First-principles data

Mn2Fe2Co intermetallic in R3m, (11-20) slab, 3.6 Å film | GGA-PBEsol (remark: doubtful) | surface formation energy: 3.0 J/m^2
tetragonal zircon BiVO4 in I41/amd, (100) surface, 3.7 Å film | HISS+SOC (remark: doubtful: it includes the strain energy of another functional's geometry) | surface formation energy: 0.3 J/m^2
Ru3CoAl4 intermetallic in I4/mmm, (100) slab, 8.3 Å film | HSE (remark: doubtful: it includes the strain energy of another functional's geometry) | surface formation energy: 2.5 J/m^2
gallium aluminum germanide (GaAlGe) in F-43m, (110) slab, 6.6 Å film | GGA-PBEsol | surface formation energy: 0.7 J/m^2
Sc5ZrIn4 intermetallic in P4/mmm, (110) slab, 9.3 Å film | GGA-PBEsol | surface formation energy: 1.2 J/m^2
YTaAl in P4/nmm, (100) surface, 10.1 Å film | GGA-PBEsol | surface formation energy: 1.7 J/m^2
lanthanum chromium arsenide (LaCrAs2) in R-3m, (11-20) slab, 4.0 Å film | GAM (remark: doubtful: it includes the strain energy of another functional's geometry) | surface formation energy: 0.6 J/m^2
As4B2In3P(100) surface in Imm2, 3.8 Å film | r²SCAN | surface formation energy: 0.4 J/m^2
IrPt intermetallic in P4/nmm, (100) slab, 5.5 Å film | HSE (remark: doubtful: it includes the strain energy of another functional's geometry) | surface formation energy: 2.4 J/m^2
hcp Ba(0001) surface, 7.1 Å film | r2SCAN+D3(BJ) | surface formation energy: 0.4 J/m^2
Pd3Cu2 intermetallic in P4/mmm, (101) slab, 10.8 Å film | SevenNet-0 (machine-learned potential) | surface formation energy: 1.5 J/m^2
RbNa4I5 in C2/m, (110) surface, 8.8 Å film | N12 (remark: doubtful: it includes the strain energy of another functional's geometry) | surface formation energy: 0.1 J/m^2